DFT results

- fluorinated α-Al2O3(0001), with 15.3 F per nm², reaction Al* + F* + CH3OH(g) → Al(OCH3)* + HF(g) at a top Al atom (originally bonded to 3 O and 3 F), 1.37 nm² cell: RPBE//r2SCAN+rVV10 (remark: not checked against measurements) reaction energy of the ligand's uptake 0.49 eV